DFT results

the gas-phase dissociative electron attachment e⁻ + MoO2Cl(OiPr) → MoO2(OiPr)⁻ + Cl was studied in r2SCAN-D4//ωB97X-D3(BJ) (remark: not checked against measurements), where its thermochemical threshold energy at 0 K equals 2.91 eV. the reaction H2* + Cl* → HCl* + H* on Ir(111) was studied in r2SCAN+rVV10//rev-vdW-DF2 (remark: the same calculation in rev-vdW-DF2 missed its lab check; only an estimate, as no saddle converged), where its activation barrier from the separately adsorbed reactants equals 0.28 eV. Within DD-PBE0, one hydrogen atom at an oxygen vacancy site in amorphous InGaZnO4 with a low density of 4.75 g/cm³ (n-type limit (EF at the CBM), references ½O2 and ½H2) (remark: a learned potential made the glass; not checked against measurements) is found to have a standard deviation over sites of the formation energy (charge +1) of 0.43 eV. Ni(EtCp)2 adsorbed on bare Cu(111) (non-dissociative adsorption, θ = 0.67 nm⁻²) was studied in r2SCAN+rVV10 (remark: at best metastable, as a reacted form is lower in r2SCAN+rVV10), where its deformation energy of the surface equals 0.03 eV, its deformation energy of the adsorbate equals 0.08 eV, its interaction energy of the deformed adsorbate and surface equals -1.46 eV and its nonlocal dispersion term of the adsorption energy equals -0.75 eV. The etch step (*Si)SiCl3 + Cl2(g) → *SiCl + SiCl4(g) (Cl2 breaking the last Si-Si back bond; once the site has reacted with 2 Cl2) on Si0.5Ge0.5(100)-(2×1), with one Cl on each dimer atom (in-plane supercell area: 1.22 nm2) was studied in r2SCAN+rVV10 (remark: includes the strain of a crowded layer; one random arrangement of the alloy), where its zero-point correction to the reaction energy (from the separated reactants to the separated products) equals 0.04 eV. O vacancy in the vicinity of the a-In3GaZn2O8/a-HfO2 interface (at a depth of 2.5 Å in amorphous In3GaZn2O8 from interface 1, with 3 In and 1 Zn nearest neighbors) was studied in DFT (r2SCAN) (remark: one site in one model; one charge is only metastable; the glass itself may hold the carrier; the same calculation in HSE06 missed its lab check), where its transition level above valence band of amorphous In3GaZn2O8 (+1/0) equals 1.30 eV. Within LAK on r2SCAN geometries, a Zn atom (bonded to 4 O; to 5 O without the defect; 2.69 Å from the defect) at interstitial H (charge +1; as a hydroxyl; nearest metals Ga at 2.5 Å, Zn at 2.5 Å, Zn at 2.6 Å, Zn at 2.7 Å and In at 2.8 Å) in non-crystalline In–Ga–Zn oxide with [In]:[Ga]:[Zn] = 1:1:4 (remark: such values missed their lab check; a learned potential made the glass) is found to have a quadrupole coupling C_Q of ⁶⁷Zn of 16.9 MHz. Within ωB97M-V/SMD//B3LYP-D4, the fifth intermediate in the aqueous cleavage of the Si-N bond of Si(NH2)3-NHSi(NH2)3 (a cluster model of silicon nitride) by HF with H3O⁺ (3 further explicit waters, etchant at 1 mol/L, its parts already together, associative path; at this point: adduct) is found to have a Si-N Wiberg bond order (bond to the leaving group) of 0.66, an intrinsic atomic orbital charge on the central Si of 1.78 e and an intrinsic atomic orbital charge on the leaving N of -1.19 e. Within RPBE on rescaled r2SCAN geometries, one additional N atom incorporated in an amorphous WSi2 matrix (in one cell, at the most stable site, with nearby atoms Si 1.78, Si 1.80, Si 1.81, W 2.24 Å away, without zero-point energy) (remark: not checked against measurements; a learned potential made the glass) is found to have a solution energy at the most stable site (per atom, from N2 gas) of -0.07 eV. Within PW6B95-D3(BJ)//ωB97X-D3(BJ), the gas-phase reaction Hf(CH3)2Cp2 + Si(OH)(NH2)3 → Hf(OSi(NH2)3)(CH3)2Cp + CpH (second reactant: a molecular model of a silanol on nitride; surface modeled: silicon nitride) (remark: not checked against measurements) is found to have a reaction enthalpy at 298 K of 3.1 kJ/mol. The Ni_C defect in carbon [Fd-3m] (ground-state structure at each charge state q) was studied in DFT (r2SCAN), where its lowest principal value of the elastic dipole (positive if it expands the crystal) (charge +1, Fermi level at the valence band top) equals 17.3 eV, its middle principal value of the elastic dipole (positive if it expands the crystal) (charge +1, Fermi level at the valence band top) equals 17.5 eV and its highest principal value of the elastic dipole (positive if it expands the crystal) (charge +1, Fermi level at the valence band top) equals 31.7 eV. Within transition-state theory on r2SCAN+rVV10, the reaction OH* + aniline → NHPh* + H2O on amorphous MoO3 with an OH density of 4.1 nm⁻², as a model of native Mo oxide (1.46 nm² periodic slab, gas held at 10 Pa) (remark: this method missed its lab check on sticking probabilities; an electron probably moves on adsorption; an upper limit; one patch of a glass that a learned potential made; the adsorbed molecule is an ion; with estimated vibrations) is found to have a Arrhenius activation energy of the reaction from the adsorbed state (250 °C) of 1.41 eV, a log10 of the prefactor of the reaction from the adsorbed state in s⁻¹ (250 °C) of 11.8 and a log10 of the rate constant of the reaction from the adsorbed state in s⁻¹ (250 °C) of -1.7. Within rev-vdW-DF2, CH3CCH_ads on molybdenum (111) is found to have a zero-point energy change on adsorption of -0.01 eV, a net Bader charge on the adsorbate of -1.37 e, a work function change on adsorption (one adsorbate per 1.2 nm²) of -0.33 eV and a highest harmonic wavenumber of the adsorbate of 2964 cm-1. a single N-for-O substitution in an amorphous oxide with cation composition In:Ga:Zn = 3:1:2 (at an O site originally bonded to Zn at 1.94 Å, Ga at 1.95 Å, Zn at 2.06 Å, In at 2.24 Å) was studied in DD-PBE0 (remark: a learned potential made the glass; not checked against measurements, and a related check on crystals missed; one site in one model; may include the glass's own relaxation), where its transition level below conduction band (+1/-1) equals 1.08 eV and its transition level above valence band (+1/-1) equals 1.79 eV. the polar Pca2₁ phase of HfO2 with 6.25 cat.% Ba and compensating vacancies on 3.12% of O sites (single-domain (001) epitaxial film at +2% in-plane biaxial strain, single Hf30Ba2O62 SQS, 1 ∥ long axis, 3 ∥ polarization defined relative to the fluorite phase) was studied in DFT (LDA) (remark: not checked against measurements), where its elastic constant C11 equals 289 GPa, its elastic constant C22 equals 321 GPa, its elastic constant C33 equals 318 GPa, its elastic constant C23 equals 97 GPa, its elastic constant C13 equals 86 GPa and its elastic constant C12 equals 87 GPa. Within B2GP-PLYP-D3(BJ)//ωB97X-D3(BJ), gaseous Zr(NEt2) (name: (diethylamido)zirconium) (remark: a ground state's spin is unsure) is found to have an electronic energy of the quartet relative to the doublet of 0.28 eV. Isopropoxodimethylaluminium adsorbed on a full inhibitor layer of bis(dimethylamino)dimethylsilane (bound by SiMe2(NMe2)2 + H* → SiC4H12N* + C2H7N; 2.1 per nm²), less one molecule per cell, on a-SiO2 with a surface OH coverage of 4.1 per nm² (1.45 nm² periodic slab, gas held at 10 Pa) was studied in transition-state theory on r2SCAN+rVV10 (remark: not checked against measurements; one patch of a glass that a learned potential made; the reference layer relaxed to a lower form; the slab has a lower form; with estimated vibrations), where its log10 of the equilibrium fractional coverage by the intact molecule, ignoring reactions (250 °C) equals -0.2. Within harmonic transition-state theory on r2SCAN+rVV10//rev-vdW-DF2, the reaction Ru(EtCp)(dmpd)* → Ru(dmpd)* + (EtCp)* on Ru(0001) precovered with 1.3 (EtCp) per nm² (1.59 nm² cell, dmpd: 2,4-dimethylpentadienyl) (remark: the same calculation in rev-vdW-DF2 missed its lab check on clean surfaces' barriers; DFT didn't follow the whole path; the saddle is mainly another motion than the bond's breaking; may be too fast, as any rise to the separated fragments isn't counted) is found to have a log10 of the forward rate constant in s⁻¹ (200 °C) of 0.7, a log10 of the forward rate constant in s⁻¹ (300 °C) of 2.8 and a log10 of the forward rate constant in s⁻¹ (400 °C) of 4.3. Within r2SCAN+rVV10, O-deficient, Al-doped monoclinic Hf0.5Zr0.5O2 (P21/c), 12.5% of cation sites holding Al and 3.12% of O sites empty for charge neutrality (lattice-matched to the polar phase's (001) plane under -2% biaxial strain, own minimum-energy orientation, cation disorder from a single Hf14Zr14Al4O62 SQS) (remark: not checked against measurements) is found to have a mean static permittivity (at fixed strain) of 18.1, a static permittivity normal to the film (at fixed strain, with its long axis along the film's normal and its twofold axis in the film's plane) of 15.4, a mean optical permittivity of 4.59, a lowest principal static permittivity (at fixed strain) of 15.2, a middle principal static permittivity (at fixed strain) of 18.1 and a highest principal static permittivity (at fixed strain) of 21.0. Within DD-PBE0 on HSE06 geometries, N on O's site in theta-Al2O3 [C2/m] (charge +2, spin 1/2, on the O site with 3 Al at a mean 1.83 Å, about C1 symmetry, nucleus: N with 1 O at 1.38 Å and 2 Al at 1.91 to 2.08 Å, part of the defect and with the most spin) is found to have an isotropic ¹⁴N hyperfine coupling a of 33.8 MHz, an axial ¹⁴N hyperfine coupling b (A∥ = a + 2b) of 38.3 MHz, a quadrupole coupling eQVzz/h of ¹⁴N of -6.97 MHz and a net spin on the atom (in its Voronoi cell) of 0.730 electrons. Within DFT (r2SCAN), single missing O atom in a stack of amorphous ZrO2 between two TiN(001) electrodes with 5.2 further O atoms per nm² (1.9 Å from the outermost electrode layer at interface 1, site with 1 Ti + 2 Zr nearest neighbours, areal density 8.6×10¹³ cm⁻²) (remark: one site in one model; only metastable here; includes a wider rearrangement of the stack; not checked against measurements) is found to have a formation energy at the electrode's Fermi level (against O2 molecules) of 5.58 eV, a scavenging energy to move this site's O into the electrode (negative if favourable) (on an inner site of the electrode's N, which is pushed towards the interface or into it) of 5.38 eV, a scavenging energy to move this site's O into the electrode (negative if favourable) (in a vacancy of N that the electrode already has) of 0.84 eV and an energy to move this site's O to the nearer interface (negative if favourable) of 4.43 eV. Within ωB97M-V/SMD//B3LYP-D4, the first transition state in the aqueous cleavage of the Si-C bond of Si(OH)3-CH(SiH3)2 (a cluster model of SiC or SiCO) by water (3 further explicit waters, in pure water, associative path; at this point: Si-O forms and 2 H transfers) is found to have a Si-C Wiberg bond order (bond to the leaving group) of 0.68, an intrinsic atomic orbital charge on the central Si of 1.78 e, an intrinsic atomic orbital charge on the leaving C of -1.29 e and a Si-O Wiberg bond order (forming bond) of 0.49. BF3 adsorbed on TiN(111), with a full layer of O in the places of the next N (coverage 1.08 per nm², intact) was studied in r2SCAN+rVV10 (remark: an idealized termination), where its deformation energy of the surface equals 0.01 eV, its deformation energy of the adsorbate equals 0.03 eV, its interaction energy of the deformed adsorbate and surface equals -0.40 eV, its nonlocal dispersion term of the adsorption energy equals -0.19 eV, its zero-point energy change on adsorption equals 0.02 eV and its highest harmonic wavenumber of the adsorbate equals 1429 cm-1. Within transition-state theory on r2SCAN+rVV10 with PBEsol's prefactor, an isolated Co adatom at the B-type step (triangular microfacet) on Rh(111) (remark: this method missed its lab check on barriers; the slab's magnetism may be an artefact) is found to have a rate per path of hopping along the step's foot (25 °C) of 110000 s⁻¹, a rate per path of hopping along the step's foot (100 °C) of 3.1e+06 s⁻¹, a rate per path of hopping along the step's foot (250 °C) of 1.4e+08 s⁻¹ and a rate per path of hopping along the step's foot (400 °C) of 1.2e+09 s⁻¹.